Ba2CuAuO4 (P4/mmm) by DFT (PBEsol) => calculated bandgap energy 0.00 eV
Zn2Sc2O5 (R3m), yttrium-for-scandium substitution (5-fold site), site fraction 1/8 by PET-OMat-S (machine-learned potential) => substitution energy 0.91 eV
SrSbO2Cl (Cmcm) by HSE12 => calculated min. direct gap 4.568 eV
Pb2BaC2O6F2 (R-3m), 2D sheet, 2-layer-thick film by r2SCAN+rVV10 => EA 1.02 eV